Simulation summary

Q: What does DFT (PBEsol) give for a neutral O interstitial in YNi12 in I4/mmm (26-atom cell)?
A: The electronic DOS in a window of about ±0.4 eV centered on the Fermi energy is 1.500 states/eV per atom, the spin polarisation in the vicinity of the Fermi level is -45.46 % and the largest local magnetic moment (spin contribution) is 0.501 Bohr magnetons.

Task: estimate the HSE06 hybrid DFT result for the (100) face of Y$_{3}$Fe$_{2}$B$_{2}$N$_{3}$ in I4/mmm (3.4 Å thick film).
Answer: calculated bandgap energy 0.00 eV

Q: What does HSE06 hybrid DFT give for Mg$_{7}$Sc$_{7}$PSe$_{13}$ in R3?
A: The electronic DOS in a window of about ±0.4 eV centered on the Fermi energy is 0.424 states/eV per atom.

Q: What does PET-OMat-S (machine-learned potential) give for a neutral scandium-on-hafnium antisite defect in MgSc$_{2}$HfO$_{6}$ in R3 (40 atoms per supercell, pure elements as reference)?
A: The formation energy is 2.08 eV.

Task: estimate the HSE06 hybrid DFT result for a chromium atom occupying a silicon lattice site in BaSiO$_{3}$ in P2$_{1}$2$_{1}$2$_{1}$ (1-in-8 replacement).
Answer: substitution energy 3.43 eV

Task: estimate the HSE06 hybrid DFT result for Ru$_{4}$Zn$_{2}$SnGe in P4/mmm.
Answer: electronic DOS in a window of about ±0.4 eV centered on the Fermi energy 0.708 states/eV per atom

Q: What does vdW-DF3-opt1 give for the (110) face of Ti$_{3}$MoRh$_{2}$ in P4/mmm (6.6 Å thick film)?
A: The electronic DOS in a window of about ±0.2 eV centered on the Fermi energy is 1.026 states/eV per atom.

Task: estimate the DFT (PBEsol) result for Sr$_{2}$Au$_{4}$AlSn$_{3}$ in P$\bar{4}$m2.
Answer: electronic DOS in a window of about ±0.4 eV centered on the Fermi energy 0.387 states/eV per atom